Simulation summary

With r2SCAN, we obtain for LuScCu₂Si₂ (space group P-3m1, No. 164) (1 + 1 superlattice) an atomic volume of 16.7 A^3/atom. With PET-OMat-S (machine-learned potential), we obtain for Ti₆NiPt (space group Pm-3, No. 200) (1 + 1 superlattice) a Debye temperature Θ_D from the average sound velocity of 357.8 K. With OFR2, we obtain for ditungsten boride (W₂B) (space group Pbcn, No. 60) a mean density of states in a window of roughly ±0.4 eV centred on E_F of 0.414 states/eV per atom. With HSE06, we obtain for ordered Mo₃Mg₀.₅Cd₀.₅ (space group Pm-3, No. 200) (1 + 1 superlattice) (remark: doubtful: the average over energy may be far from the value at the Fermi level itself, and can even change the other way) a mean density of states in a window of roughly ±0.4 eV centred on E_F of 0.329 states/eV per atom. With rev-vdW-DF2, we obtain for a 2D form of WSTe (remark: doubtful) an ionization potential of 4.57 eV. With PET-OMat-S (machine-learned potential), we obtain for MgFePd₂ (space group Pmmm, No. 47) (remark: not the ground state) an atomic volume of 15.1 A^3/atom. With vdW-DF3-opt1, we obtain for Ca₂ZrSiO₆ (space group P4/mmm, No. 123) (1 + 1 superlattice) (remark: doubtful) an electron effective mass m* of 0.51 mₑ. Calculations on ordered Mo₁.₅W₁.₅Ge (space group R-3, No. 148) (2 + 2 superlattice) with PBEsol yield an atomic volume of 14.9 A^3/atom. Calculations on cadmium metasilicate (CdSiO₃) (space group Pm-3m, No. 221) with AFQMC yield a crystal binding energy relative to isolated atoms of 4.873 eV/atom. With PBEsol, we obtain for Pt₅Pb (space group Cmmm, No. 65) an atomic volume of 16.2 A^3/atom. Calculations on NaCuBrI (space group P3m1) with HSE06 (remark: doubtful) yield a directional harmonic mean hole mass ⟨1/m_h*⟩⁻¹ of 0.676 mₑ. Calculations on CoNiPt₂ (space group Pmmm, No. 47) (3 + 3 superlattice) with PBEsol yield a mean density of states in a window of roughly ±0.4 eV centred on E_F of 1.325 states/eV per atom, a spin polarisation in the vicinity of the Fermi level of -41.01 % and a largest local spin magnetic moment μ_spin of 1.845 μ_B. Calculations on Th₂SnPbS₆ (space group P-1, No. 2) (2 + 2 superlattice) with PBEsol yield an electron effective mass m* of 1.17 mₑ. Calculations on ZrSnO₄ (space group P-42₁m, No. 113) (2 + 2 superlattice) with r2SCAN yield a directional harmonic mean hole mass ⟨1/m_h*⟩⁻¹ of 1.763 mₑ. With r2SCAN, we obtain for ZrTiNb₄Cd₂ (space group Pmmm, No. 47) (2 + 2 superlattice) a mean density of states in a window of roughly ±0.4 eV centred on E_F of 1.117 states/eV per atom. With PET-OMAD-S (machine-learned potential), we obtain for Ca2Pt2Zn (space group Immm) a K_0 of 86 GPa.